DFT results

Mn3PtNi8 (P4/mmm), +3.6% (001) biaxial strain by PBE => lattice constant a 3.760 Å, lattice constant c 10.32 Å, density 9.439 g/cm³, mean distance to the nearest neighbour 2.531 Å, shortest distance from Ni to its first shell of neighbours 2.514 Å, longest distance from Ni to its first shell of neighbours 2.659 Å
MnNbSi2 (P21), -0.8% uniaxial strain along [010] by MACE-MPA-0 (machine-learned potential) => energy relative to the unstrained cell 0.700 meV/atom, uniaxial stress, positive in tension -1.943 GPa
copper(II) sulfate (F-43m) by PBE => density 2.143 g/cm³, mean distance to the nearest neighbour 1.560 Å, lattice constant a 7.909 Å, mean distance from the Cu site to its 4 nearest neighbours 1.942 Å [expt.: CuSO4 (chalcocyanite, Pnma): density = 3.89 g/cm³ (calculated from the cell, X-ray cell)]
Fe2CO (R-3m) by AM05 => density of states within about 0.2 eV of the Fermi level 0.870 states/eV per atom, mean Fermi velocity 1.978 10⁵ m/s, spin polarisation near the Fermi level -77.36 %, largest spin moment on one atom 1.748 μB
Al2PSb (R3m) by HSE06 => calculated smallest direct gap 1.050 eV
BST50 (P4/mmm), -0.75% uniaxial strain parallel to [001] by PBE => energy relative to the unstrained cell 0.611 meV/atom, uniaxial stress, positive in tension -1.889 GPa
AgCuAl (R3m), on the lattice of AgCuIn by PBE => mean Fermi velocity 9.959 10⁵ m/s
ordered HgSe0.4Te0.6 (I-4m2) by Stillinger-Weber (force field) => lowest optical phonon at the zone centre (negative if imaginary) 30.69 cm⁻¹
GeSiN2O (P1), P1 order with 52% unlike pairs by SevenNet-0 (machine-learned potential) => energy relative to the Cm order -0.936 meV/atom
Cu2ScGaO4 (P-3m1) by RPBE => lowest optical phonon at the zone centre (negative if imaginary) 49.69 cm⁻¹
TiCrN2 (P3m1), -1.5% uniaxial strain along [0001] by PET-OMat-S (machine-learned potential) => volume 11.4 Å³/atom
Mg2AsI (R3m), -1.5% (0001) biaxial strain by PBE+D3(BJ) => calculated band gap 0.84 eV
RuRhAl (I4mm) by LDA => density of states within about 0.2 eV of the Fermi level 1.381 states/eV per atom, mean Fermi velocity 2.511 10⁵ m/s
rhombohedral BFO (R3c), (0001) plane strained biaxially by +2.25%, remaining dimensions unchanged by TPSS => calculated band gap 1.17 eV
Au2Ag3In5Sn2 (Cm) by vdW-DF-C09 => calculated band gap 0.00 eV
BaPbHf2O6 (Pmm2) by PBE0@PBE => calculated band gap 5.69 eV